## hydroxylated α-Al₂O₃(0001) with a bridging OH density of 15.3 nm⁻², band of the O-H stretch of hydrogen-bonded OH bonded to two Al and Hf (2 modes per cell) at the reacting site after the step O-H* + HfCl4 → O-HfCl3* + HCl, A_cell = 1.4 nm²
r2SCAN+rVV10 results
remark: such values missed their lab check in r2SCAN+rVV10; the product may have lower forms; rough for a hydrogen-bonded group
Morse estimate of the anharmonic vibrational wave number: 3158 cm-1

## a-SiO₂ (4.1 OH/nm²), band of the O-H stretch of hydrogen-bonded OH bonded to Si (the lower in wavenumber of 2 such; one mode per cell) at the reacting site before the step O-H* + Hf(NEtMe)4 → O-Hf(NEtMe)3* + HNEtMe, A_cell = 1.5 nm²
r2SCAN+rVV10 results
remark: such values missed their lab check in r2SCAN+rVV10; one small patch, and a learned potential made the glass; rough for a hydrogen-bonded group
Morse estimate of the anharmonic vibrational wave number: 3197 cm-1